Simulation summary

CdI2-type iron(II) bromide (P-3m1, No. 164), freestanding sheet, N = 2 layers by rev-vdW-DF2 → vacuum work function 5.42 eV
ordered AlSe₀.₅S₀.₅, Al_{Se}× center in a sheet, periodic cell with 36 atoms by GGA-PBEsol (remark: doubtful) → vacuum work function 4.71 eV